When ordered GaSb$_{0.75}$As$_{0.25}$ [I-42m] is calculated with r2SCAN+rVV10, the volume is 26.9 A^3/atom.
We ran r2SCAN on the (001) Au$_5$Mn surface [Pmmn] and found that its E$_{surf}$ is 1.06 J m⁻².